DFT results

At the RPBE//rev-vdW-DF2 level, the reaction SiBr(CH3)3* → Si(CH3)3* + Br* on Mo(110) (remark: the reactant is unbound in this method, so this means little) shows a barrier height from the adsorbed reactant to the transition state of 0.42 eV.
At the r2SCAN+rVV10//rev-vdW-DF2 level, decomposition of adsorbed CH2CO to adsorbed CH2 and adsorbed CO on the Ru(10-15) surface (remark: the same calculation in rev-vdW-DF2 missed its lab check; the saddle is mainly another motion than the bond's breaking) shows a barrier height from the adsorbed reactant to the transition state of 0.84 eV and an apparent activation energy relative to the gas-phase reactant of -1.87 eV.